Relaxed structures from a DFT study of these cases:
- an O vacancy with 2 N in place of 2 O beside it near the interface of monoclinic HfO2(001) on amorphous SiO2
- an O vacancy near the interface of monoclinic HfO2(001) on amorphous SiO2

They can include metastable forms and reference structures, such as a clean host or a free molecule. Learned potentials proposed many of the starting structures, and made any amorphous part.

A periodic cell (Hf50N2O175Si39, charge +1, net moment 1 μB), relaxed in r2SCAN:
266
Lattice="11.4649 0 0 0.1224 11.5557 0 0 0 26.6217" pbc="T T T"
O 0.532 4.079 0.04
O 10.493 1.829 0.09
O 2.882 8.644 0.071
O 7.939 8.835 0.107
O 3.45 11.323 0.082
O 1.181 6.73 0.202
O 6.155 4.171 0.316
O 2.785 2.3 0.5
O 9.636 5.297 0.52
O 0.59 9.306 0.497
O 7.451 0.244 0.625
O 5.474 7.015 0.725
Hf 5.675 11.399 0.682
Hf 3.565 6.784 0.921
Hf 9.998 9.01 0.965
Hf 0.782 2.233 1.205
Hf 7.766 4.487 1.252
Hf 9.127 0.78 1.389
Hf 4.723 3.191 1.379
Hf 2.404 10.093 1.534
Hf 0.134 5.583 1.572
Hf 6.826 7.984 1.673
O 1.192 0.31 1.767
O 8.308 2.677 1.81
O 3.618 4.912 1.752
O 5.855 9.719 1.888
O 10.634 7.353 2.006
O 5.47 1.444 2.358
O 10.132 10.683 2.396
O 0.909 3.772 2.53
O 7.75 6.16 2.476
O 3.285 8.345 2.557
O 10.813 1.746 2.724
O 8.615 8.661 2.723
O 6.3 4.013 2.844
O 1.66 6.265 2.837
O 3.858 10.957 2.768
O 3.527 2.843 3.206
O 10.32 5.11 3.225
O 8.148 0.55 3.285
O 1.243 9.727 3.261
O 5.873 7.561 3.487
Hf 0.331 11.551 3.635
Hf 7.154 2.284 3.686
Hf 2.622 4.615 3.686
Hf 9.495 6.962 3.709
Hf 4.83 9.338 3.738
Hf 3.98 1.05 4.004
Hf 10.855 3.349 4.137
Hf 1.769 7.93 4.122
Hf 8.666 10.29 4.086
Hf 6.321 5.682 4.181
O 1.941 0.763 4.406
O 6.652 10.014 4.448
O 8.852 3.047 4.508
O 4.325 5.363 4.497
O 11.228 7.544 4.577
O 5.862 1.307 5.018
O 10.548 10.536 5.049
O 1.302 3.633 5.085
O 8.226 5.917 5.139
O 3.644 8.236 5.163
O 11.143 1.456 5.305
O 4.37 10.712 5.35
O 6.61 3.776 5.433
O 2.069 6.075 5.429
O 8.945 8.374 5.381
O 3.594 2.07 5.867
O 1.359 8.986 5.92
O 8.275 11.274 5.924
O 10.499 4.372 5.969
O 5.959 6.592 6.06
Hf 1.593 1.73 6.25
Hf 10.847 8.615 6.339
Hf 6.28 10.931 6.284
Hf 8.488 4.047 6.368
Hf 3.934 6.351 6.379
Hf 9.904 0.402 6.682
Hf 5.309 2.725 6.7
Hf 3.102 9.645 6.744
Hf 0.774 5.069 6.773
Hf 7.707 7.328 6.801
O 8.943 2.204 7.103
O 6.699 9.092 7.103
O 2.175 11.458 7.076
O 4.4 4.537 7.173
O 11.328 6.864 7.248
O 6.189 1.032 7.621
O 1.651 3.359 7.69
O 10.89 10.27 7.669
O 8.585 5.638 7.813
O 4.003 7.947 7.785
O 0.099 1.292 7.871
O 4.78 10.491 7.943
O 9.354 8.193 8.042
O 7.035 3.594 8.109
O 2.461 5.917 8.067
O 8.836 0.065 8.509
O 4.212 2.387 8.492
O 1.999 9.284 8.524
O 11.154 4.723 8.621
O 6.655 6.993 8.715
Hf 7.929 1.834 8.905
Hf 5.657 8.778 8.947
Hf 1.057 11.103 8.868
Hf 3.353 4.213 8.963
Hf 10.245 6.522 9.074
Hf 4.683 0.575 9.238
Hf 0.156 2.881 9.276
Hf 9.404 9.827 9.383
Hf 7.131 5.193 9.503
Hf 2.507 7.565 9.471
O 2.692 0.161 9.744
O 7.393 9.514 9.693
O 9.636 2.478 9.8
O 5.123 4.81 9.922
O 0.556 7.099 9.943
O 6.55 0.858 10.162
O 2.013 3.164 10.269
O 11.283 10.085 10.276
O 0.359 1.006 10.4
O 4.432 7.735 10.437
O 9.008 5.384 10.486
O 5.111 10.218 10.554
O 2.863 5.582 10.662
O 9.7 7.926 10.72
O 7.423 3.283 10.809
O 4.293 1.68 10.999
O 8.954 10.966 11.138
O 11.306 3.833 11.233
O 2.14 8.897 11.168
Hf 2.2 1.351 11.371
O 6.713 6.126 11.514
Hf 7.056 10.401 11.547
Hf 9.359 3.563 11.59
Hf 6.026 2.145 11.74
Hf 4.718 5.91 11.661
Hf 0.109 8.232 11.723
Hf 10.789 11.471 11.95
Hf 3.862 9.468 11.996
Hf 1.589 4.6 12.064
Hf 8.408 7 12.357
O 7.592 8.74 12.374
O 3.252 11.399 12.531
O 5.155 3.903 12.605
O 1.467 6.849 12.585
O 6.881 0.609 12.745
O 2.669 2.943 12.789
O 11.006 9.75 12.83
N 0.818 0.736 12.922
N 9.33 1.579 13.047
O 4.027 7.685 13.016
O 10.443 6.877 13.079
O 9.266 4.683 13.224
O 5.537 10.354 13.181
O 3.291 5.391 13.331
O 4.949 1.674 13.629
Si 4.078 3.122 13.588
O 0.449 4.683 13.645
Si 2.713 6.889 13.62
Si 2.078 11.409 13.71
Si 10.537 5.446 13.944
O 2.142 9.745 13.878
Si 5.712 0.182 14.043
O 8.069 6.848 14.343
Si 8.87 1.05 14.655
O 9.926 11.344 15.038
O 7.145 0.62 15.059
O 3.863 3.467 15.109
O 2.235 7.479 15.063
O 2.397 0.445 15.153
Si 1.868 9.045 15.347
O 5.011 11.359 15.438
O 9.197 8.903 15.517
O 10.45 5.377 15.552
O 0.342 9.408 15.715
Si 8.261 7.585 15.75
O 8.676 2.097 15.934
Si 10.295 9.991 15.917
Si 3.571 11.241 16.15
O 2.95 9.737 16.337
Si 7.164 1.67 16.446
O 6.068 2.846 16.396
O 6.824 7.971 16.36
Si 4.626 3.64 16.506
O 4.774 5.229 16.713
O 8.928 6.752 16.994
Si 10.251 5.839 17.084
O 0.09 6.706 17.539
O 10.188 10.421 17.456
O 3.531 0.391 17.579
O 3.643 3.033 17.615
O 4.612 7.762 17.604
O 7.05 0.86 17.812
Si 6.126 8.35 17.753
Si 4.195 6.215 17.877
O 6.35 9.94 17.882
O 2.603 6.09 18.02
O 10.088 4.665 18.216
Si 3.155 1.723 18.417
O 1.57 1.722 18.692
Si 1.197 6.478 18.706
Si 7.006 11.099 18.792
Si 10.083 10.67 19.044
O 6.684 7.692 19.141
O 4.958 5.699 19.206
O 10.774 0.457 19.407
O 8.488 10.774 19.376
O 1.375 7.827 19.556
Si 10.773 4.433 19.697
O 0.681 5.298 19.683
O 4.007 1.726 19.769
Si 0.447 1.514 19.852
O 10.782 9.462 19.866
O 11.13 2.904 20.02
Si 6.148 6.435 20.016
O 5.927 11.32 19.962
O 7.383 5.443 20.286
Si 0.754 8.989 20.468
O 1.851 10.191 20.464
Si 4.84 0.779 20.769
O 9.817 4.909 20.914
O 1.213 1.045 21.22
O 5.471 6.82 21.448
O 5.903 1.703 21.543
Si 8.341 5.039 21.531
Si 2.208 11.276 21.63
O 3.692 0.018 21.654
O 5.246 4.188 21.961
O 0.555 8.513 22.009
O 7.782 3.617 22.142
Si 6.286 3.015 22.383
Si 5.041 5.696 22.536
O 8.291 6.224 22.659
O 1.688 10.629 23.044
O 3.547 5.812 23.077
Si 0.733 9.33 23.398
O 6.004 5.833 23.83
O 6.09 2.507 23.917
O 10.752 9.782 23.942
Si 7.393 6.613 23.972
O 7.106 8.172 24.248
O 10.139 0.682 24.315
O 1.712 4.67 24.346
O 11.236 2.977 24.401
Si 3.222 5.171 24.539
O 8.267 10.419 24.501
O 3.551 1.433 24.579
O 1.328 8.39 24.573
O 10.713 5.496 24.746
Si 9.801 10.755 24.795
Si 4.825 2.438 24.901
O 4.147 3.894 24.936
Si 0.334 4.35 25.05
Si 11.095 1.602 25.19
O 8.147 6.023 25.284
Si 7.266 9.412 25.294
O 1.134 1.069 25.657
O 3.449 6.23 25.681
O 5.932 10.192 25.72
Si 9.684 6.207 25.764
Si 2.768 1.094 25.963
O 10.144 7.715 26.002
Si 1.381 8.21 26.175
O 5.227 1.832 26.372
O 9.974 10.759 26.415

A periodic cell (Hf50N2O175Si39), relaxed in r2SCAN:
266
Lattice="11.4649 0 0 0.1224 11.5557 0 0 0 26.6217" pbc="T T T"
O 10.496 1.845 0.121
O 0.533 4.09 0.06
O 2.879 8.639 0.072
O 7.946 8.842 0.132
O 3.459 11.331 0.096
O 1.152 6.75 0.171
O 6.193 4.172 0.336
O 2.803 2.309 0.516
O 9.648 5.318 0.526
O 0.599 9.328 0.485
O 7.462 0.258 0.652
Hf 5.689 11.413 0.72
O 5.454 7.04 0.777
Hf 3.545 6.79 0.976
Hf 10.013 9.024 0.983
Hf 0.796 2.245 1.226
Hf 7.797 4.491 1.283
Hf 9.141 0.787 1.422
Hf 4.758 3.193 1.389
Hf 2.424 10.101 1.545
Hf 0.154 5.602 1.581
Hf 6.842 7.984 1.7
O 1.214 0.321 1.778
O 8.337 2.684 1.842
O 3.658 4.901 1.77
O 5.9 9.737 1.924
O 10.653 7.367 2.011
O 5.504 1.455 2.376
O 10.156 10.694 2.412
O 0.943 3.789 2.542
O 7.776 6.171 2.491
O 3.321 8.376 2.573
O 10.84 1.758 2.739
O 1.728 6.292 2.795
O 8.64 8.673 2.751
O 3.893 10.975 2.78
O 6.334 4.021 2.869
O 3.574 2.852 3.239
O 10.355 5.126 3.235
O 8.174 0.559 3.324
O 1.269 9.739 3.265
O 5.91 7.575 3.521
Hf 0.237 0.01 3.654
Hf 7.184 2.299 3.73
Hf 2.661 4.624 3.696
Hf 9.527 6.979 3.735
Hf 4.872 9.358 3.768
Hf 4.019 1.058 4.044
Hf 1.811 7.946 4.138
Hf 8.696 10.298 4.126
Hf 10.89 3.361 4.157
Hf 6.36 5.691 4.21
O 1.979 0.783 4.41
O 8.888 3.059 4.526
O 4.364 5.375 4.51
O 6.69 10.016 4.498
O 11.269 7.564 4.572
O 5.912 1.306 5.07
O 1.345 3.643 5.09
O 8.263 5.927 5.147
O 10.582 10.553 5.057
O 3.693 8.243 5.182
O 11.173 1.465 5.306
O 2.107 6.092 5.409
O 8.991 8.381 5.41
O 4.417 10.724 5.376
O 6.647 3.774 5.465
O 3.646 2.057 5.92
O 1.409 8.997 5.918
O 10.539 4.374 5.979
O 8.318 11.262 5.985
O 6.001 6.593 6.091
Hf 1.629 1.739 6.262
Hf 6.323 10.935 6.346
Hf 8.526 4.05 6.4
Hf 3.975 6.35 6.399
Hf 10.895 8.64 6.358
Hf 9.947 0.424 6.723
Hf 5.365 2.714 6.769
Hf 0.815 5.098 6.775
Hf 7.75 7.335 6.837
Hf 3.158 9.644 6.77
O 8.962 2.206 7.134
O 2.217 11.454 7.053
O 4.443 4.522 7.178
O 11.37 6.89 7.241
O 6.756 9.102 7.157
O 6.266 1.017 7.72
O 1.704 3.378 7.685
O 10.937 10.289 7.657
O 0.154 1.318 7.841
O 8.627 5.645 7.806
O 4.067 7.942 7.811
O 2.501 5.92 8.041
O 4.832 10.494 7.991
O 7.077 3.6 8.136
O 9.396 8.206 8.089
O 2.049 9.282 8.511
O 8.94 0.105 8.619
O 4.315 2.386 8.594
O 11.213 4.774 8.603
O 6.718 7.007 8.752
Hf 1.13 11.11 8.851
Hf 7.969 1.857 8.98
Hf 3.402 4.209 8.983
Hf 5.722 8.788 9.016
Hf 10.28 6.545 9.102
Hf 0.233 2.933 9.261
Hf 4.764 0.549 9.355
Hf 7.172 5.197 9.541
Hf 2.568 7.551 9.47
Hf 9.453 9.829 9.455
O 2.768 0.179 9.73
O 9.696 2.545 9.779
O 7.438 9.558 9.775
O 5.156 4.821 9.936
O 0.583 7.155 9.958
O 11.356 10.119 10.238
O 6.692 0.793 10.334
O 0.446 1.073 10.299
O 2.093 3.154 10.261
O 9.018 5.497 10.457
O 4.491 7.693 10.464
O 2.889 5.584 10.624
O 5.159 10.184 10.619
O 7.442 3.265 10.847
O 9.774 7.997 10.798
O 2.206 8.842 11.104
O 4.449 1.525 11.174
O 11.365 3.898 11.166
O 9.076 10.784 11.319
Hf 2.277 1.324 11.446
Hf 9.434 3.538 11.646
O 6.743 6.083 11.553
Hf 4.755 5.893 11.671
Hf 0.215 8.315 11.711
Hf 7.132 10.397 11.691
Hf 10.711 0.3 11.779
Hf 6.211 2.035 11.933
Hf 1.613 4.6 12.034
Hf 3.886 9.4 12.046
Hf 8.462 6.968 12.361
O 7.483 8.663 12.401
O 1.511 6.825 12.501
O 2.919 11.109 12.52
O 5.258 3.794 12.664
N 0.836 0.929 12.808
N 9.502 1.829 12.756
O 2.711 2.964 12.75
O 0.115 10.133 12.77
O 7.283 0.609 13.081
O 9.289 4.907 13.13
O 4.055 7.627 13.077
O 10.519 7.06 13.152
O 5.46 10.497 13.169
O 3.323 5.355 13.277
Si 1.467 10.983 13.465
Si 4.09 3.091 13.586
O 0.444 4.745 13.605
Si 2.7 6.836 13.615
O 4.819 1.558 13.703
Si 10.577 5.568 13.935
O 2.079 9.338 13.875
Si 8.685 0.998 13.988
Si 5.056 0.017 14.353
O 8.071 6.887 14.352
O 9.68 11.25 14.562
O 3.838 3.503 15.083
O 2.06 7.184 15.082
O 1.432 11.446 15.083
O 3.939 11.004 15.173
O 8.148 1.793 15.332
Si 1.49 8.719 15.283
O 11.354 9.039 15.338
O 6.15 0.238 15.504
O 10.452 5.441 15.541
O 8.765 9.104 15.617
Si 10.067 10.036 15.643
Si 8.12 7.62 15.768
Si 2.62 10.999 16.087
Si 6.866 1.45 16.294
O 6.646 7.796 16.395
O 5.962 2.796 16.459
Si 4.56 3.618 16.51
O 2.236 9.467 16.523
O 4.724 5.199 16.779
O 8.919 6.848 16.976
Si 10.21 5.895 17.071
O 10.304 10.626 17.142
O 2.77 0.383 17.34
O 3.495 2.986 17.527
O 11.508 6.735 17.588
O 4.459 7.769 17.63
Si 5.983 8.35 17.746
O 7.139 0.855 17.777
O 6.256 9.94 17.808
Si 4.102 6.202 17.899
O 2.52 5.997 18.02
O 10.009 4.695 18.181
Si 2.925 1.686 18.27
Si 1.147 6.423 18.738
Si 7.049 11.06 18.681
O 1.452 2.004 18.808
Si 10.145 10.666 18.761
O 8.554 10.619 19.122
O 6.541 7.76 19.167
O 10.76 0.449 19.29
O 4.838 5.749 19.268
O 4.005 1.381 19.404
O 10.881 9.438 19.542
O 1.402 7.726 19.641
Si 10.654 4.424 19.676
O 0.6 5.222 19.678
Si 0.318 1.557 19.865
Si 6.035 6.5 20.045
O 6.084 11.279 19.973
O 10.889 2.88 20.078
O 7.279 5.513 20.285
Si 0.744 8.993 20.371
O 1.856 10.182 20.395
Si 4.837 0.713 20.598
O 9.716 4.974 20.875
O 1.116 1.013 21.194
O 5.738 1.826 21.334
O 3.671 0.043 21.546
Si 8.246 5.073 21.504
O 5.405 6.889 21.498
Si 2.187 11.278 21.556
O 0.43 8.62 21.933
O 5.157 4.257 21.975
O 7.681 3.637 22.076
Si 6.176 3.036 22.288
Si 4.992 5.755 22.578
O 8.236 6.232 22.659
O 1.709 10.626 22.986
O 3.509 5.876 23.145
Si 0.712 9.364 23.352
O 6.01 2.431 23.796
O 5.974 5.86 23.863
Si 7.373 6.625 23.99
O 10.759 9.829 23.952
O 10.119 0.711 24.346
O 7.098 8.185 24.277
O 11.214 2.994 24.428
O 1.722 4.634 24.375
O 1.318 8.421 24.537
O 8.266 10.427 24.526
O 3.523 1.429 24.587
Si 3.222 5.162 24.581
O 10.729 5.52 24.758
Si 9.797 10.776 24.817
Si 4.816 2.415 24.871
O 4.176 3.889 24.917
Si 0.332 4.361 25.071
Si 11.086 1.62 25.22
O 8.155 6.032 25.283
Si 7.268 9.421 25.325
O 1.129 1.087 25.682
O 3.444 6.185 25.753
Si 9.69 6.229 25.77
O 5.937 10.203 25.756
Si 2.766 1.101 25.983
O 10.136 7.742 26.002
Si 1.379 8.23 26.149
O 5.248 1.837 26.348
O 9.975 10.776 26.436

A periodic cell (Hf50N2O175Si39, charge -1, net moment 1 μB), relaxed in r2SCAN:
266
Lattice="11.4649 0 0 0.1224 11.5557 0 0 0 26.6217" pbc="T T T"
O 10.503 1.831 0.115
O 0.528 4.086 0.06
O 2.866 8.643 0.065
O 7.933 8.824 0.115
O 3.459 11.329 0.089
O 1.144 6.747 0.162
O 6.194 4.178 0.335
O 2.792 2.307 0.511
O 9.639 5.316 0.511
O 0.586 9.327 0.483
O 7.456 0.244 0.652
Hf 5.68 11.403 0.734
O 5.436 7.036 0.771
Hf 3.526 6.79 0.976
Hf 9.999 9.021 0.979
Hf 0.793 2.244 1.232
Hf 7.798 4.486 1.285
Hf 9.133 0.784 1.423
Hf 4.762 3.197 1.41
Hf 2.418 10.101 1.544
Hf 0.147 5.601 1.583
Hf 6.829 7.973 1.696
O 1.212 0.322 1.771
O 8.334 2.678 1.83
O 3.648 4.899 1.757
O 5.891 9.726 1.913
O 10.64 7.361 1.994
O 5.501 1.447 2.383
O 10.151 10.689 2.398
O 0.936 3.787 2.543
O 7.768 6.167 2.485
O 3.314 8.373 2.562
O 10.835 1.755 2.738
O 8.629 8.671 2.729
O 1.725 6.293 2.78
O 3.893 10.975 2.766
O 6.327 4.012 2.866
O 3.57 2.854 3.237
O 10.351 5.127 3.229
O 8.175 0.561 3.316
O 1.268 9.743 3.259
O 5.905 7.573 3.517
Hf 0.236 0.013 3.658
Hf 7.18 2.295 3.739
Hf 2.65 4.626 3.701
Hf 9.514 6.981 3.73
Hf 4.864 9.356 3.769
Hf 4.013 1.057 4.051
Hf 1.804 7.947 4.14
Hf 8.688 10.293 4.12
Hf 10.883 3.361 4.169
Hf 6.35 5.686 4.218
O 1.974 0.78 4.41
O 8.881 3.065 4.514
O 4.354 5.371 4.5
O 11.26 7.577 4.546
O 6.678 10.027 4.475
O 10.577 10.559 5.043
O 5.906 1.31 5.066
O 1.345 3.646 5.093
O 8.258 5.93 5.139
O 3.684 8.249 5.171
O 11.177 1.473 5.307
O 2.097 6.093 5.392
O 8.977 8.386 5.377
O 4.408 10.731 5.364
O 6.641 3.778 5.462
O 3.641 2.062 5.913
O 1.399 8.999 5.911
O 10.534 4.364 5.981
O 8.31 11.258 5.962
O 5.988 6.583 6.083
Hf 1.626 1.747 6.279
Hf 10.879 8.636 6.348
Hf 6.313 10.937 6.341
Hf 8.517 4.052 6.411
Hf 3.958 6.35 6.402
Hf 9.936 0.426 6.718
Hf 5.354 2.726 6.782
Hf 0.814 5.093 6.794
Hf 7.738 7.332 6.835
Hf 3.144 9.655 6.776
O 8.947 2.205 7.108
O 6.728 9.093 7.117
O 2.224 11.476 7.067
O 4.429 4.527 7.178
O 11.345 6.874 7.197
O 10.934 10.287 7.645
O 6.253 1.019 7.705
O 1.703 3.365 7.7
O 8.62 5.642 7.798
O 4.049 7.949 7.793
O 0.144 1.311 7.859
O 2.493 5.932 8.016
O 9.384 8.208 8.026
O 4.823 10.503 7.975
O 7.069 3.593 8.142
O 2.042 9.315 8.504
O 8.912 0.104 8.554
O 4.299 2.392 8.588
O 11.232 4.77 8.614
O 6.711 7.006 8.741
Hf 1.118 11.127 8.871
Hf 7.975 1.86 8.981
Hf 3.399 4.233 9.014
Hf 5.698 8.78 9.002
Hf 10.264 6.544 9.089
Hf 4.779 0.563 9.347
Hf 0.243 2.925 9.299
Hf 9.44 9.83 9.402
Hf 2.54 7.571 9.486
Hf 7.162 5.198 9.578
O 9.703 2.574 9.73
O 7.427 9.546 9.711
O 2.778 0.15 9.773
O 5.139 4.85 9.905
O 0.557 7.205 9.878
O 11.33 10.134 10.215
O 6.677 0.803 10.305
O 2.132 3.133 10.294
O 0.45 1.049 10.363
O 9.037 5.474 10.458
O 4.452 7.777 10.468
O 2.787 5.705 10.57
O 5.188 10.226 10.585
O 9.721 7.971 10.704
O 7.465 3.232 10.854
O 2.167 8.941 11.146
O 4.452 1.562 11.163
O 11.418 3.859 11.193
O 9.013 10.9 11.162
Hf 2.295 1.316 11.428
O 6.743 5.995 11.546
Hf 7.147 10.383 11.631
Hf 9.493 3.465 11.653
Hf 4.675 5.806 11.707
Hf 0.116 8.293 11.709
Hf 10.723 0.046 11.871
Hf 6.22 2.039 11.935
Hf 3.903 9.416 11.968
Hf 1.717 4.602 12.051
Hf 8.431 6.906 12.323
O 7.547 8.645 12.315
O 1.468 6.894 12.532
O 11.02 9.833 12.736
O 3.239 11.266 12.673
N 9.584 1.762 12.758
O 2.71 2.875 12.831
O 5.276 3.714 12.778
N 0.879 0.746 12.855
O 7.299 0.644 13.079
O 9.285 4.8 13.146
O 10.461 6.963 13.101
O 3.966 7.764 13.133
O 5.611 10.408 13.149
O 3.269 5.442 13.372
Si 4.105 2.946 13.641
O 0.485 4.724 13.61
Si 2.642 6.93 13.643
Si 1.955 11.328 13.742
O 4.834 1.436 13.786
Si 10.583 5.495 13.895
Si 8.689 1.05 13.991
O 1.873 9.697 13.983
O 8.011 6.849 14.322
Si 5.334 11.44 14.36
O 9.621 11.317 14.663
O 3.822 3.442 15.109
O 2.001 7.431 15.073
O 2.007 0.39 15.256
O 8.153 1.902 15.316
O 4.258 10.635 15.278
Si 1.413 8.933 15.353
O 6.293 0.212 15.505
O 10.449 5.414 15.512
O 11.294 9.176 15.498
O 8.692 9.094 15.569
Si 8.086 7.594 15.723
Si 9.942 10.081 15.7
Si 3.032 11.021 16.248
Si 6.909 1.475 16.292
O 6.626 7.75 16.395
O 5.944 2.773 16.5
Si 4.547 3.604 16.521
O 2.193 9.666 16.594
O 4.703 5.194 16.758
O 8.921 6.855 16.931
Si 10.212 5.902 17.021
O 10.094 10.651 17.222
O 3.391 0.3 17.53
O 11.506 6.752 17.542
O 3.489 2.998 17.572
O 4.459 7.775 17.648
Si 5.997 8.334 17.745
O 7.18 0.864 17.779
O 6.291 9.918 17.807
Si 4.104 6.201 17.883
O 2.519 6.022 18.008
O 10.019 4.714 18.151
Si 3.054 1.666 18.347
O 1.475 1.673 18.643
Si 1.139 6.466 18.698
Si 7.008 11.084 18.683
Si 10.04 10.671 18.84
O 4.848 5.719 19.24
O 6.556 7.727 19.162
O 8.465 10.644 19.267
O 10.682 0.439 19.366
Si 10.685 4.433 19.628
O 1.385 7.779 19.588
O 10.812 9.434 19.578
O 3.955 1.675 19.669
O 0.594 5.288 19.665
Si 0.352 1.498 19.798
O 11.038 2.896 19.942
O 5.942 11.335 19.882
Si 6.048 6.458 20.025
O 7.291 5.466 20.27
Si 0.707 9.006 20.365
O 1.806 10.206 20.386
Si 4.812 0.762 20.676
O 9.729 4.894 20.853
O 1.14 1.044 21.167
O 5.821 1.721 21.486
Si 8.267 5.044 21.491
O 5.411 6.835 21.477
O 3.655 0.009 21.567
Si 2.165 11.285 21.555
O 0.431 8.604 21.927
O 5.182 4.198 21.982
O 7.713 3.621 22.103
Si 6.222 3.009 22.353
Si 5.006 5.706 22.566
O 8.252 6.229 22.624
O 1.667 10.637 22.978
O 3.524 5.834 23.131
Si 0.689 9.359 23.346
O 5.998 5.836 23.838
O 6.064 2.474 23.884
O 10.726 9.817 23.925
Si 7.386 6.624 23.959
O 10.119 0.703 24.337
O 7.093 8.181 24.252
O 11.215 2.986 24.427
O 1.725 4.627 24.375
O 1.302 8.429 24.533
O 8.248 10.426 24.515
O 3.549 1.439 24.596
Si 3.222 5.163 24.585
O 10.736 5.515 24.749
Si 9.781 10.771 24.806
Si 4.831 2.431 24.914
O 4.176 3.898 24.946
Si 0.333 4.353 25.072
Si 11.091 1.608 25.215
O 8.169 6.033 25.248
Si 7.253 9.413 25.316
O 1.136 1.072 25.655
O 3.435 6.212 25.732
Si 9.694 6.229 25.758
O 5.926 10.197 25.751
Si 2.768 1.101 25.981
O 10.137 7.742 25.985
Si 1.365 8.232 26.148
O 5.247 1.84 26.383
O 9.964 10.766 26.42
